DFT results

DFT (r2SCAN) predicts that Zr6Co5Ru [Cmmm] has a Zr 4d orbital occupancy per atom of 3.1, an occupied Zr 4d band center relative to the Fermi level of -2.42 eV, a Co 3d orbital occupancy per atom of 7.8, an occupied Co 3d band center relative to the Fermi level of -2.40 eV, a Ru 4d orbital occupancy per atom of 7.4 and an occupied Ru 4d band center relative to the Fermi level of -2.71 eV. DFT (r2SCAN) predicts that WSb2O6 [P-1] has an O 2p orbital occupancy per atom of 4.9 and a centroid of the occupied O 2p PDOS (E_VBM = 0) of -3.30 eV. DFT (r2SCAN) gives Zn2Ga2Al3 [P-1] a Zn 3d orbital occupancy per atom of 9.9, an occupied Zn 3d band center relative to the Fermi level of -7.85 eV, a Ga 4s orbital occupancy per atom of 1.2, an occupied Ga 4s band center relative to the Fermi level of -6.07 eV, a Ga 4p orbital occupancy per atom of 2.3 and an occupied Ga 4p band center relative to the Fermi level of -4.08 eV. r2SCAN+rVV10 predicts that PtPb3Bi [P42/mnm] has a Pt 5d orbital occupancy per atom of 9.0, an occupied Pt 5d band center relative to the Fermi level of -3.34 eV, a Pb 6s orbital occupancy per atom of 1.8, an occupied Pb 6s band center relative to the Fermi level of -8.16 eV, a Pb 6p orbital occupancy per atom of 2.2 and an occupied Pb 6p band center relative to the Fermi level of -3.02 eV. r2SCAN+rVV10 predicts that Ba2ScP2 [Ibam] has a Ba 5p orbital occupancy per atom of 6.0, an occupied Ba 5p band center relative to the Fermi level of -14.52 eV, a Sc 3d orbital occupancy per atom of 2.0, a P 3p orbital occupancy per atom of 4.6 and an occupied P 3p band center relative to the Fermi level of -2.92 eV. DFT (r2SCAN) predicts that Au3Sn2Ge [Cmc21] has a Ge 4s orbital occupancy per atom of 1.7, an occupied Ge 4s band center relative to the Fermi level of -8.32 eV, a Ge 4p orbital occupancy per atom of 2.8 and an occupied Ge 4p band center relative to the Fermi level of -3.53 eV. r2SCAN+rVV10 predicts that BaY2Se4 [Cmcm] has a Ba 5p orbital occupancy per atom of 6.0, a centroid of the occupied Ba 5p PDOS (E_VBM = 0) of -12.27 eV, an Y 4d orbital occupancy per atom of 1.8, a Se 4p orbital occupancy per atom of 4.9 and a centroid of the occupied Se 4p PDOS (E_VBM = 0) of -1.81 eV. r2SCAN+rVV10 predicts that C13H13N5O [P-1] has a C 2p orbital occupancy per atom of 2.7, a centroid of the occupied C 2p PDOS (E_VBM = 0) of -5.36 eV, a H 1s orbital occupancy per atom of 0.7, a centroid of the occupied H 1s PDOS (E_VBM = 0) of -6.13 eV, an O 2p orbital occupancy per atom of 4.1 and a centroid of the occupied O 2p PDOS (E_VBM = 0) of -4.58 eV. DFT (r2SCAN) predicts that Sc2Hf [C2/m] has a Sc 3d orbital occupancy per atom of 1.8, an occupied Sc 3d band center relative to the Fermi level of -0.99 eV, a Hf 5d orbital occupancy per atom of 3.2 and an occupied Hf 5d band center relative to the Fermi level of -1.10 eV. DFT (r2SCAN) gives LaRh2Al2 [I4/mmm] an Al 3p orbital occupancy per atom of 1.9 and an occupied Al 3p band center relative to the Fermi level of -3.54 eV. r2SCAN+rVV10 gives Ba5Sb3F [I4/mcm] a F 2p orbital occupancy per atom of 5.6 and a centroid of the occupied F 2p PDOS (E_VBM = 0) of -6.68 eV. DFT (r2SCAN) gives YGa2Bi [P4/mmm] a Bi 6s orbital occupancy per atom of 1.6, an occupied Bi 6s band center relative to the Fermi level of -11.17 eV, a Bi 6p orbital occupancy per atom of 3.1 and an occupied Bi 6p band center relative to the Fermi level of -3.37 eV. r2SCAN+rVV10 predicts that C15H11FN2O3S [P-1] has a C 2p orbital occupancy per atom of 2.7, a centroid of the occupied C 2p PDOS (E_VBM = 0) of -5.32 eV, a H 1s orbital occupancy per atom of 0.7, a centroid of the occupied H 1s PDOS (E_VBM = 0) of -6.47 eV, an O 2p orbital occupancy per atom of 4.6 and a centroid of the occupied O 2p PDOS (E_VBM = 0) of -4.65 eV. r2SCAN+rVV10 predicts that Fr2NaYbCl6 [Fm-3m] has an Yb 5d orbital occupancy per atom of 2.0, an Yb 4f orbital occupancy per atom of 13.1, a centroid of the occupied Yb 4f PDOS (E_VBM = 0) of -1.41 eV, a Cl 3p orbital occupancy per atom of 5.6 and a centroid of the occupied Cl 3p PDOS (E_VBM = 0) of -1.05 eV. DFT (r2SCAN) predicts that Cr2Pd9In [P4/mmm] has an In 5p orbital occupancy per atom of 1.9 and an occupied In 5p band center relative to the Fermi level of -3.75 eV. DFT (r2SCAN) predicts that Ca10VO4(PO4)5F2 [Pm] has a F 2p orbital occupancy per atom of 5.8 and a centroid of the occupied F 2p PDOS (E_VBM = 0) of -2.66 eV.